Computed values

compound, case, method, remark, result
(01-12) facet of InF3, "ligand transfer F* + SiCl3(CH3) → Cl* + SiFCl2(CH3), which hands Cl to a top In atom (originally bonded to 6 F), 1.17 nm² cell", RPBE//r²SCAN+rVV10, r2SCAN+rVV10 missed its lab check on barriers, activation barrier (from the adsorbed state) 0.41 eV; transition-state energy (relative to the separated reactants) 0.81 eV; reverse barrier (from the adsorbed products) 0.94 eV
(110) facet of ZnF2, "ligand transfer F* + AlCl2(CH3) → Cl* + AlFCl(CH3), which hands Cl to a top Zn atom (originally bonded to 5 F), 1.65 nm² cell", ωB97M-V//r²SCAN+rVV10, r2SCAN+rVV10 missed its lab check on barriers; no saddle was found, activation barrier (from the adsorbed state) 2.16 eV
adsorbate-free rutile GeO2(110), "etch step CF4(g) → CF3 (on 1 O) + F (on 1 Ge) (CF4 breaking its C-F bond), 1.07 nm² cell", r²SCAN+rVV10, not checked against measurements; sensitive to the slab's thickness, activation barrier (from the adsorbed state) 1.87 eV; transition-state energy (relative to the separated reactants) 1.43 eV; reverse barrier 2.99 eV; overall barrier (largest rise from any state to a later one) 1.87 eV
"otherwise H-covered Si(001)-2×1, with its top layer of Ge", "reaction GeH2C4H9* → GeH3* + CH2C(CH3)2(g) (β-hydride elimination; the group's β H atom goes to the Ge atom that bore the alkyl) at the two atoms of one dimer (Ge-GeH2C4H9 and Ge-H), 2.36 nm² cell", HSE06-D3(BJ)//r²SCAN+rVV10 with a CCSD(T) cluster correction, not checked against measurements, activation barrier 3.70 eV; reverse barrier (from the adsorbed products) 2.70 eV
Si(110) surface with each topmost Si atom bonded to one H atom, "etch step (*Si)(*SiH)2Si• + BCl3(g) → (*Si)(*SiH)2SiCl + BCl2(g) (the dangling bond taking Cl from BCl3), 1.25 nm² cell", RPBE//r²SCAN+rVV10, r2SCAN+rVV10 missed its lab check on barriers; semilocal DFT tends to lower or remove radicals' barriers, "activation barrier (from the adsorbed state) 1.20 eV; transition-state energy (relative to the separated reactants) 1.32 eV; reverse barrier (from the adsorbed products) 0.13 eV; overall barrier (largest rise from any state to a later one, desorption included) 1.32 eV"
(01-12) surface of GaF3 with one extra GaF3 unit, "ligand transfer F* + Hacac → acac* + HF, which hands acac to the added Ga atom (originally bonded to 6 F), 2.01 nm² cell", RPBE//r²SCAN+rVV10, "r2SCAN+rVV10 missed its lab check on barriers; a bond has opened before the start, over an unknown barrier; a higher saddle may lie on the way; the barrier may be largely the molecule's release from another site", activation barrier (from the adsorbed state) 0.87 eV; transition-state energy (relative to the separated reactants) 0.15 eV; reverse barrier (from the adsorbed products) 0.30 eV
organosilica glass (SiCOH) with equimolar CH3 and Si (model composition Si22C22O33H66), "reaction Si-CH3 + CH3OH → Si-OCH3 + CH4 of one molecule with one Si-CH3 bond, at the bond with the lowest transition state found", rev-vdW-DF2 on r²SCAN+rVV10 geometries, "barely checked against measurements; the glass is a bond-switching model; probably about 0.2 eV too low, to judge by coupled cluster on molecules", activation barrier (from the molecule's lowest state beside the bond) 1.73 eV
otherwise uncovered (110) surface of InP, "reaction Ga(CH3)2* → GaCH3* + CH3* (decomposition of an adsorbed fragment; the group's CH3 moves to a surface In atom that is bonded to its site, and its Ga atom bonds to a surface P atom that is two bonds from its site) at two bonded surface atoms (In-CH3 and P-Ga(CH3)2), 1.47 nm² cell", RPBE//r²SCAN+rVV10, r2SCAN+rVV10 missed its lab check on barriers, activation barrier 0.81 eV; reverse barrier 0.34 eV
"GaN(0001), with OH on three in four of the top Ga atoms and H2O on the rest", "reaction O-H* + SiH3(NiPr2) → O-SiH3* + HNiPr2 (first ligand exchange), 1.05 nm² cell", r²SCAN+rVV10, this method missed its lab check on barriers; other bonds change too; the polar slab has an unscreened field, "activation barrier (from an intermediate) 0.24 eV; transition-state energy (relative to the separated reactants) -0.33 eV; reverse barrier (from the adsorbed products) 0.72 eV; overall barrier (largest rise from any state to a later one, desorption included) 0.46 eV"
a-La2Si2O7, "reaction Si-O + NH3 → Si-NH2 + H-O of one molecule with one Si-O bond, at one 1.61 Å bond picked as typical, with the attacked Si bonded to 4 O, and the leaving O to 1 Si and 2 La at angles of 95° and 139° to the bond", r²SCAN on r²SCAN+rVV10 geometries, "barely checked against measurements; a learned potential made the glass; other bonds change too; probably about 0.2 eV too low, to judge by coupled cluster on molecules; the search is unsure in glasses with a metal; includes the molecule's move from another atom, where it may react more easily; the attacked bond doesn't fully break", activation barrier (from the molecule's lowest state beside the bond) 2.15 eV
pristine InAs(110), "etch step CH3F(g) → CH3 (on 1 As) + F (on 1 In) (CH3F breaking its C-F bond), 1.57 nm² cell", rev-vdW-DF2//r²SCAN+rVV10, not checked against measurements, activation barrier (from the adsorbed state) 0.64 eV; transition-state energy (relative to the separated reactants) 0.29 eV; reverse barrier 1.40 eV
otherwise H-saturated Ge(001)(2×1), "reaction PH2* + H* → PH* + H2(g) (elimination from an adsorbed fragment; the group's H leaves with the other site's H) at the two atoms of one dimer (Ge-PH2 and Ge-H), 2.56 nm² cell", r²SCAN+rVV10, not checked against measurements, "activation barrier 2.05 eV; overall barrier (largest rise from any state to a later one, desorption included) 2.05 eV"